Calculated properties

CaZr<sub>0.75</sub>Rh<sub>0.25</sub>O<sub>3</sub> (space group Pnma, No. 62), random substitutional alloy by HSE06 => theoretical bandgap energy 1.3 eV